DFT results

Within r²SCAN ΔSCF on r²SCAN+rVV10 geometries, a surface Hf atom (bonded to 6 O, and to O of the adsorbate; 1.3 Å below the adsorbate-free surface's top heavy atom) beside reacted SiMe3(OH) (split into C3H9OSi (on Hf) and H (on O)) on bare, unpassivated (-111) surface of the monoclinic polymorph of HfO2 (at a coverage of 0.76/nm²) (remark: its lab check passed, but had no case like this; other products may be lower; less sure for a transition metal in a compound) is found to have a Hf 4f7/2 relative binding energy (substrate line set to zero) of -0.26 eV, a Hf 4f7/2 BE shift from the substrate line (initial-state part only) of -0.38 eV and a relaxation contribution to the Hf 4f7/2 chemical shift with respect to the substrate peak of 0.12 eV.
Within HSE06 ΔSCF on r²SCAN+rVV10 geometries, a Hf atom (in C11H25HfN3; bonded to 3 N and 5 C, and to O of the surface) of reacted HfCp(NMe2)3 (turned into C11H25HfN3 (with H2 from the slab, on O)) on (010)-oriented β-Ga2O3 with a hydroxylated surface (terminal OH: 5.8 × 10¹⁴ cm⁻², bridging OH: 5.8 × 10¹⁴ cm⁻²) (at a coverage of 0.73/nm²) (remark: not checked against measurements; other products may be lower; less sure for a transition metal in a compound) is found to have a shift in Hf 4f7/2 binding energy from that of Hf bound to 3 N and 5 C in tris(dimethylamido)cyclopentadienylhafnium vapour of 0.77 eV.
Within HSE06 ΔSCF on r²SCAN+rVV10 geometries, a Hf atom (bonded to 4 Cl, and to 2 O of the surface) of intact adsorbed HfCl4 on clean (1-102)-oriented α-Al2O3 surface (at a coverage of 0.82/nm²) (remark: not checked against measurements; less sure for a transition metal in a compound) is found to have a Hf 4f7/2 chemical shift referenced to the hafnium atom bonded to 4 Cl in the free HfCl4 molecule of -1.90 eV.
Within r²SCAN ΔSCF on r²SCAN+rVV10 geometries, a Hf atom (bonded to 4 I, and to Ge of the surface) of intact adsorbed HfI4 on clean Ge(100)-p(2×2) surface with asymmetric dimers (at a coverage of 0.78/nm²) (remark: not checked against measurements; less sure, as electrons probably drifted into a level that the hole pulls down; less sure for a transition metal in a compound) is found to have a Hf 4f7/2 chemical shift referenced to the hafnium atom bonded to 4 I in the free HfI4 molecule of -1.80 eV and a Hf 4f7/2 core-level shift minus its initial-state part, relative to Hf bonded to 4 I in gas-phase HfI4 of -2.04 eV.
Within HSE06 ΔSCF on r²SCAN+rVV10 geometries, a Hf atom (bonded to 4 Br, and to 4 O of the surface) of intact adsorbed HfBr4 on hydroxylated anatase TiO2(001) at a terminal OH coverage of 4.7 nm⁻² (at a coverage of 0.78/nm²) (remark: not checked against measurements; the real surface's full reconstruction is left out; less sure for a transition metal in a compound) is found to have a Hf 4f7/2 chemical shift referenced to the hafnium atom bonded to 4 Br in the free HfBr4 molecule of -1.45 eV.